Calculated properties

| Crystal | Case | Theory | Remark | net areal density of Mo atoms added per cycle at 400 °C [atoms/nm²] |
|---|---|---|---|---|
| thermal ALD of Mo on Mo(110) using MoI4 followed by AlH3(N(CH3)3) | doses: 10 Pa for 2 s then 100 Pa for 10 s, with 5 s purges | a mean-field microkinetic model on RPBE//rev-vdW-DF2 (worse than guessing on published processes) | this model missed its lab check; some by-products' volatility is assumed; saturation is unsure, as dense layers rebuild the surface; unlimited, CVD-like growth from an endless supply of gas, off the film's composition, with solid C favoured; the co-reactant alone keeps depositing its own metal | 680 |